DFT results

Task: estimate the r²SCAN result for MgPtAsO6 (P-31c).
Answer: magnetic moment per atom 0.11 μB/atom